First-principles data

DFT-r2SCAN gives NbNiIr2 (P4/mmm) a reflectivity for light of wavelength 450 nm of 65 %, a reflectivity for light of wavelength 550 nm of 64 %, a reflectivity for light of wavelength 633 nm of 63 % and a reflectivity for light of wavelength 650 nm of 63 %.
DFT-r2SCAN predicts that Ni2Ga2Si (P-3m1) has an ε1 at 633 nm of 2.8 and an imaginary dielectric function ε2(633 nm) of 19.
DFT-r2SCAN predicts that Hf2TiInN (P4/mmm) has an absorptive part of the interband relative permittivity at 3 eV of 18 and an absorptive part of the interband relative permittivity at 5 eV of 9.4.
r²SCAN+rVV10 predicts that silver gallium telluride (AgGaTe2) (R3m) has a DOS-weighted average of E − EF over occupied Te 5s states of -11.92 eV, a 5p orbital population per Te atom (occupied states) of 4.4 and a DOS-weighted average of E − EF over occupied Te 5p states of -3.32 eV.
DFT-r2SCAN predicts that Ta2AuAl (I4/mmm) has a modulus of rigidity (G) of 54.2 GPa, a Young's modulus of 149 GPa, a Poisson's ratio σ of 0.37, a theoretical density of 14.5 g/cc, a bulk modulus of elasticity of 191 GPa and an elastic anisotropy (universal index) of 23.
r²SCAN+rVV10 gives Ca2Sn2As3 (C2/m) a resistivity × MFP, worst axis of 119 ×10⁻¹⁶ Ω m².
DFT-r2SCAN predicts that Fe2Ni5Ir (Pbam) has an on-site magnetic moment m_Fe of 3.20 μB and an on-site magnetic moment m_Ir of 0.61 μB.
r²SCAN+rVV10 gives C18H6Ag2N14 (P21/c) a 1s orbital population per H atom (occupied states) of 0.6 and a band center ε_1s − E_VBM of occupied H states of -6.45 eV.